SrYMg2Au4 (R-3m) was studied in DFT-r2SCAN, where its Sr 4d partial density of states at the Fermi level per eV per Sr atom equals 0.66, its Y 4d partial density of states at the Fermi level per eV per Y atom equals 0.97 and its Au 5d partial density of states at the Fermi level per eV per Au atom equals 0.050.
Within DFT-r2SCAN, YSc2Se4 (P2/m) is found to have an Y 4d partial density of states at the Fermi level per eV per Y atom of 0.48, a Sc 3d partial density of states at the Fermi level per eV per Sc atom of 0.66 and a Se 4p partial density of states at the Fermi level per eV per Se atom of 0.043.
Gd2ZnGa3 (Cm) was studied in DFT-r2SCAN, where its Gd 5d partial density of states at the Fermi level per eV per Gd atom equals 0.38, its Gd 4f partial density of states at the Fermi level per eV per Gd atom equals 0.020, its Zn 3d partial density of states at the Fermi level per eV per Zn atom equals 0.008, its Ga 4s partial density of states at the Fermi level per eV per Ga atom equals 0.014 and its Ga 4p partial density of states at the Fermi level per eV per Ga atom equals 0.13.
Within DFT-r2SCAN, Sc4Ag3In2 (C2/m) is found to have a Sc 3d partial density of states at the Fermi level per eV per Sc atom of 0.95, an Ag 4d partial density of states at the Fermi level per eV per Ag atom of 0.052, an In 5s partial density of states at the Fermi level per eV per In atom of 0.015 and an In 5p partial density of states at the Fermi level per eV per In atom of 0.26.
SrSc4 (I4/mmm) was studied in DFT-r2SCAN, where its Sc 3d partial density of states at the Fermi level per eV per Sc atom equals 0.41 and its Sr 4d partial density of states at the Fermi level per eV per Sr atom equals 0.27.
Sr3Pd4Si4 (Immm) was studied in DFT-r2SCAN, where its Sr 4d partial density of states at the Fermi level per eV per Sr atom equals 0.36, its Pd 4d partial density of states at the Fermi level per eV per Pd atom equals 0.25 and its Si 3p partial density of states at the Fermi level per eV per Si atom equals 0.56.
Within DFT-r2SCAN, Sc5Rh4Pd (P4/mmm) is found to have a Sc 3d partial density of states at the Fermi level per eV per Sc atom of 0.33, a Rh 4d partial density of states at the Fermi level per eV per Rh atom of 0.32 and a Pd 4d partial density of states at the Fermi level per eV per Pd atom of 0.27.
Within DFT-r2SCAN, Tb6Ni2Ga (Immm) is found to have a Tb 5d partial density of states at the Fermi level per eV per Tb atom of 0.87, a Ni 3d partial density of states at the Fermi level per eV per Ni atom of 0.35, a Ga 4s partial density of states at the Fermi level per eV per Ga atom of 0.044 and a Ga 4p partial density of states at the Fermi level per eV per Ga atom of 0.35.
Within DFT-r2SCAN, PuZrB4 (P6/mmm) is found to have a Pu 6d partial density of states at the Fermi level per eV per Pu atom of 0.28, a Pu 5f partial density of states at the Fermi level per eV per Pu atom of 0.82, a Zr 4d partial density of states at the Fermi level per eV per Zr atom of 0.34 and a B 2p partial density of states at the Fermi level per eV per B atom of 0.074.
Within r²SCAN+rVV10, TbSb (Fm-3m) is found to have a Tb 5d partial density of states at the Fermi level per eV per Tb atom of 0.13, a Sb 5s partial density of states at the Fermi level per eV per Sb atom of 0.00 and a Sb 5p partial density of states at the Fermi level per eV per Sb atom of 0.093.
HfZrMoPd (F-43m) was studied in DFT-r2SCAN, where its Hf 5d partial density of states at the Fermi level per eV per Hf atom equals 0.35, its Zr 4d partial density of states at the Fermi level per eV per Zr atom equals 0.39, its Mo 4d partial density of states at the Fermi level per eV per Mo atom equals 0.37 and its Pd 4d partial density of states at the Fermi level per eV per Pd atom equals 0.27.
Zr4W2Al3C3 (C2/c) was studied in DFT-r2SCAN, where its Zr 4d partial density of states at the Fermi level per eV per Zr atom equals 0.48, its W 5d partial density of states at the Fermi level per eV per W atom equals 0.54, its Al 3p partial density of states at the Fermi level per eV per Al atom equals 0.13 and its C 2p partial density of states at the Fermi level per eV per C atom equals 0.065.
Within DFT-r2SCAN, Mg7Ag (Fm-3m) is found to have an Ag 4d partial density of states at the Fermi level per eV per Ag atom of 0.040.
Within DFT-r2SCAN, Ba3Pt4Al4 (Cmcm) is found to have a Ba 5d partial density of states at the Fermi level per eV per Ba atom of 0.53, a Pt 5d partial density of states at the Fermi level per eV per Pt atom of 0.19 and an Al 3p partial density of states at the Fermi level per eV per Al atom of 0.52.
V2Fe3Al3 (Immm) was studied in DFT-r2SCAN, where its V 3d partial density of states at the Fermi level per eV per V atom equals 0.54, its Fe 3d partial density of states at the Fermi level per eV per Fe atom equals 0.73 and its Al 3p partial density of states at the Fermi level per eV per Al atom equals 0.12.
Within DFT-r2SCAN, La12Ni5Al (Immm) is found to have a La 5d partial density of states at the Fermi level per eV per La atom of 0.90, a La 4f partial density of states at the Fermi level per eV per La atom of 0.096, a Ni 3d partial density of states at the Fermi level per eV per Ni atom of 0.24 and an Al 3p partial density of states at the Fermi level per eV per Al atom of 0.46.
Within DFT-r2SCAN, Mg7In12Ga (R-3) is found to have an In 5s partial density of states at the Fermi level per eV per In atom of 0.14, an In 5p partial density of states at the Fermi level per eV per In atom of 0.40, a Ga 4s partial density of states at the Fermi level per eV per Ga atom of 0.11 and a Ga 4p partial density of states at the Fermi level per eV per Ga atom of 0.55.
Sc2CoRh (P4/mmm) was studied in DFT-r2SCAN, where its Sc 3d partial density of states at the Fermi level per eV per Sc atom equals 0.20, its Co 3d partial density of states at the Fermi level per eV per Co atom equals 0.11 and its Rh 4d partial density of states at the Fermi level per eV per Rh atom equals 0.18.
Ba3Sr2In4 (P-3m1) was studied in DFT-r2SCAN, where its Ba 5d partial density of states at the Fermi level per eV per Ba atom equals 0.69, its Sr 4d partial density of states at the Fermi level per eV per Sr atom equals 0.36, its In 5s partial density of states at the Fermi level per eV per In atom equals 0.036 and its In 5p partial density of states at the Fermi level per eV per In atom equals 0.81.
TaRu (P4/mmm) was studied in DFT-r2SCAN, where its Ta 5d partial density of states at the Fermi level per eV per Ta atom equals 0.95 and its Ru 4d partial density of states at the Fermi level per eV per Ru atom equals 0.70.
Within DFT-r2SCAN, Sc3Rh4Ga8 (Fm-3m) is found to have a Sc 3d partial density of states at the Fermi level per eV per Sc atom of 0.62, a Rh 4d partial density of states at the Fermi level per eV per Rh atom of 0.34, a Ga 4s partial density of states at the Fermi level per eV per Ga atom of 0.056 and a Ga 4p partial density of states at the Fermi level per eV per Ga atom of 0.20.
MgZrP2 (R-3m) was studied in DFT-r2SCAN, where its Zr 4d partial density of states at the Fermi level per eV per Zr atom equals 0.23 and its P 3p partial density of states at the Fermi level per eV per P atom equals 0.16.
Within DFT-r2SCAN, LaYPdAu (F-43m) is found to have a La 5d partial density of states at the Fermi level per eV per La atom of 0.82, a La 4f partial density of states at the Fermi level per eV per La atom of 0.12, an Y 4d partial density of states at the Fermi level per eV per Y atom of 0.90, a Pd 4d partial density of states at the Fermi level per eV per Pd atom of 0.22 and an Au 5d partial density of states at the Fermi level per eV per Au atom of 0.10.
Zr6InAl (Pm-3) was studied in DFT-r2SCAN, where its Zr 4d partial density of states at the Fermi level per eV per Zr atom equals 1.25, its In 5s partial density of states at the Fermi level per eV per In atom equals 0.031, its In 5p partial density of states at the Fermi level per eV per In atom equals 0.37 and its Al 3p partial density of states at the Fermi level per eV per Al atom equals 0.33.
Within DFT-r2SCAN, Y4Pt3Zn (Imm2) is found to have an Y 4d partial density of states at the Fermi level per eV per Y atom of 0.86, a Pt 5d partial density of states at the Fermi level per eV per Pt atom of 0.12 and a Zn 3d partial density of states at the Fermi level per eV per Zn atom of 0.014.
Within DFT-r2SCAN, Ho3In5 (Cmcm) is found to have a Ho 5d partial density of states at the Fermi level per eV per Ho atom of 0.68, an In 5s partial density of states at the Fermi level per eV per In atom of 0.031 and an In 5p partial density of states at the Fermi level per eV per In atom of 0.25.
Within DFT-r2SCAN, TiCu2P (I41/amd) is found to have a Ti 3d partial density of states at the Fermi level per eV per Ti atom of 1.35, a Cu 3d partial density of states at the Fermi level per eV per Cu atom of 0.096 and a P 3p partial density of states at the Fermi level per eV per P atom of 0.12.
Sc2Co12P7 (P-6) was studied in DFT-r2SCAN, where its Sc 3d partial density of states at the Fermi level per eV per Sc atom equals 0.38, its Co 3d partial density of states at the Fermi level per eV per Co atom equals 0.44 and its P 3p partial density of states at the Fermi level per eV per P atom equals 0.13.
Within DFT-r2SCAN, BaPdPtGa2 (P4/nmm) is found to have a Ba 5d partial density of states at the Fermi level per eV per Ba atom of 0.51, a Pd 4d partial density of states at the Fermi level per eV per Pd atom of 0.26, a Pt 5d partial density of states at the Fermi level per eV per Pt atom of 0.29, a Ga 4s partial density of states at the Fermi level per eV per Ga atom of 0.080 and a Ga 4p partial density of states at the Fermi level per eV per Ga atom of 0.63.
Within DFT-r2SCAN, AgMn3Cr8S16 (R3m) is found to have an Ag 4d partial density of states at the Fermi level per eV per Ag atom of 0.32, a Mn 3d partial density of states at the Fermi level per eV per Mn atom of 0.19, a Cr 3d partial density of states at the Fermi level per eV per Cr atom of 0.17 and a S 3p partial density of states at the Fermi level per eV per S atom of 0.30.
CaIr2Al2 (P4/nmm) was studied in DFT-r2SCAN, where its Ca 3d partial density of states at the Fermi level per eV per Ca atom equals 0.16, its Ir 5d partial density of states at the Fermi level per eV per Ir atom equals 0.29 and its Al 3p partial density of states at the Fermi level per eV per Al atom equals 0.29.
NbAs (I41md) was studied in DFT-r2SCAN, where its Nb 4d partial density of states at the Fermi level per eV per Nb atom equals 0.11, its As 4s partial density of states at the Fermi level per eV per As atom equals 0.00 and its As 4p partial density of states at the Fermi level per eV per As atom equals 0.012.